First-principles data

When Au2InGaSe4 in I-42m is calculated with optB88-vdW, the ΔH_f is -0.3 eV atom⁻¹.
We ran HSE06 hybrid DFT on BiSrAs in Cmcm, No. 63 (remark: doubtful: it includes the strain energy of another functional's geometry) and found that its ΔH_f is -0.7 eV atom⁻¹.
We ran DFT (PBEsol) on MgTiIrRh in F-43m and found that its lowest q = 0 optical phonon frequency ν_opt (minus sign if imaginary) is 182.7 cm-1.
We ran r2SCAN meta-GGA on K2CaZnSTe2 in Cm and found that its ΔH_f is -1.3 eV atom⁻¹.
We ran HSE06 hybrid DFT on GaBa2SbO6 in Fm-3m, No. 225 and found that its theoretical smallest direct gap is 2.092 eV.
When PdCuAsO in P4/nmm is calculated with DFT (PBEsol), the average volume per atom is 16 A^3/atom.
When Co2PtPdSi2 in P4mm (+0.75% uniaxial strain along [110]) is calculated with HSE06 hybrid DFT, the theoretical electronic band gap is 0.0 eV.
When CaBaTi2O6 in Amm2 is calculated with PET-OMAD-S (machine-learned potential), the incompressibility is 96 GPa.
We ran DFT (PBEsol) on Pd8CuAu in Cmmm and found that its incompressibility is 197 GPa.
We ran HLE17 on Al3PAsSb in C222, No. 21 (remark: doubtful) and found that its m_h* (harmonic average over directions) is 0.306 mₑ.
We ran DFT (PBEsol) on GaMg2Si in Amm2, No. 38 and found that its polycrystalline transverse sound velocity is 3.027 km/s and its θ_D^el is 376.4 K.
When Mn2SrSb2 in P-3m1, No. 164 is calculated with r2SCAN meta-GGA (remark: not the ground state; doubtful: it relaxed to a cell whose proportions differ from the given one's by over 8%), the average volume per atom is 29 A^3/atom.